Calculated properties

Compound; Symmetry; Functional; Result
NaPbF5; C2/c; r2SCAN; "Pb 6s electron count per atom (filled states) 0.8; occupied Pb 6s band centre relative to the VBM -5.84 eV; Pb 6p electron count per atom (filled states) 0.6; occupied Pb 6p band centre relative to the VBM -2.49 eV; F 2p electron count per atom (filled states) 5.6; occupied F 2p band centre relative to the VBM -1.11 eV"
ordered Hf2NiAs0.5P0.5; Pm; r2SCAN; "Hf 5d partial density of states at the Fermi level per eV per Hf atom 0.69; Ni 3d partial density of states at the Fermi level per eV per Ni atom 0.45; As 4s partial density of states at the Fermi level per eV per As atom 0.008; As 4p partial density of states at the Fermi level per eV per As atom 0.075; P 3p partial density of states at the Fermi level per eV per P atom 0.065"
Ba3V4(PO4)6; P21; r2SCAN+U; "Ba 5p electron count per atom (filled states) 6.0; occupied Ba 5p band centre relative to the VBM -12.41 eV; V 3d electron count per atom (filled states) 3.0; occupied V 3d band centre relative to the VBM -2.41 eV; P 3p electron count per atom (filled states) 1.0; occupied P 3p band centre relative to the VBM -6.73 eV"
ScRu2Sb; Fm-3m; r2SCAN; "Sc 3d partial density of states at the Fermi level per eV per Sc atom 0.005; Ru 4d partial density of states at the Fermi level per eV per Ru atom 0.076; Sb 5s partial density of states at the Fermi level per eV per Sb atom 0.00; Sb 5p partial density of states at the Fermi level per eV per Sb atom 0.006"
Ga2CrMoO6; C2/c; r2SCAN+U; "principal EFG component Vzz at the Ga site -3.49 ×10²¹ V/m²; Ga quadrupolar asymmetry parameter ηQ 0.98; magnitude of e²qQ/h at the Ga site 14.4 MHz; highest-frequency Ga NQR line 8.27 MHz; principal EFG component Vzz at the Cr site 1.98 ×10²¹ V/m²; Cr quadrupolar asymmetry parameter ηQ 0.30"
Bi2MnBr8; C2/m; HSE06; maximum absolute site-projected moment within Mn spheres 4.56 Bohr magnetons
ordered Sr2.5Ca0.5AlO4F; Fmm2; r2SCAN shifted to the HSE06 gap; "static index of refraction (electronic only) 1.75; high-frequency dielectric constant ε∞ 3.08; n at 589 nm 1.77; birefringence Δn at long wavelengths 0.008; refractive-index anisotropy at 589 nm 0.009; Abbe number (νd) 53"
Sr4CoTiO8; Cmmm; r2SCAN+U; "logarithmic derivative of the magnetic moment with respect to volume 1.35; inverse volume compressibility 136 GPa"